Simulation summary

Task: estimate the HSE06 defect energies with mass action result for WS2, doped with 10^20.5 cm⁻³ Nb, grown at 1100 °C with anion share 0.77 (remark: an upper limit).
Answer: compensating charge density (log10 of the value in cm⁻³) 12